Computed values

formula  symmetry  method  permittivity at 633 nm (ε1)  permittivity at 633 nm (ε2)
Ga8Mg3Sr3  Immm  r²SCAN  2.3  29